We ran LAK on Nb<sub>3</sub>Ta<sub>3</sub>Co<sub>2</sub>S<sub>12</sub> (P321, trigonal) (remark: doubtful: it includes the strain energy of another functional's geometry) and found that its energy of mixing from CoTa3S6 and CoNb3S6 in the P6322 structure is -0.845 meV/atom.